{"compound": "CoAg5", "space_group": "P4/mmm", "method": "PBEsol", "lowest optical phonon at the zone centre (negative if imaginary) [cm⁻¹]": 59.58}
{"compound": "Ti2NbSi2", "space_group": "P4/mbm", "method": "HSE06", "lowest optical phonon at the zone centre (negative if imaginary) [cm⁻¹]": 123.2}